Computed values

PBEsol run on Ba2CaMg3 (space group P4/mmm), neutral B_{i}, pure-element reservoirs, 24-atom supercell finished: formation energy = 1.67 eV